Computed values

Mn6Mg4CsO15 [Im-3m, #229]
functional: r2SCAN+U
Re εr at 633 nm wavelength: 2.9
imaginary part of the relative permittivity at 633 nm: 0.91